First-principles data

crystal, system, method, remark, +1/0 trap level above the valence band edge of amorphous In₂O₃ [eV]
O-vacancy defect near the interface of an amorphous HfO₂ film on amorphous In₂O₃, 6.5 Å into the amorphous In2O3 from interface 1, r²SCAN, one site in one model; one charge is only metastable; the glass itself may hold the carrier; the same calculation in HSE06 missed its lab check, 1.66